formula	space group	method	inverse range of the screening [Å⁻¹]
spinel ZnGa2O4	Fd-3m	a fit to the RPA's screening (on r²SCAN's bands)	1.48
Cd6(OH)S5Cl	P21/m	a fit to the RPA's screening (on r²SCAN's bands)	1.24
As2CdK4	R-3m	a fit to the RPA's screening (on r²SCAN's bands)	1.03
As12BiGa13	R3	a fit to the RPA's screening (on r²SCAN's bands)	1.18
BaV2O5(SeO3)	Pnma	a fit to the RPA's screening (on r²SCAN's bands)	1.33
C2F4	P21/c	a fit to the RPA's screening (on r²SCAN's bands)	1.41
Lu2BiO3Cl3	P21/m	a fit to the RPA's screening (on r²SCAN's bands)	1.32
AgFO2Ti perovskite	-	a fit to the RPA's screening (on r²SCAN's bands)	1.44
NbO6Rb3Sr2	C2/m	a fit to the RPA's screening (on r²SCAN's bands)	1.37
AsGa2GeP3Zn	Cm	a fit to the RPA's screening (on r²SCAN's bands)	1.23
S10Se6SiZn15	R3m	a fit to the RPA's screening (on r²SCAN's bands)	1.24
Al2BeO4	R-3	a fit to the RPA's screening (on r²SCAN's bands)	1.40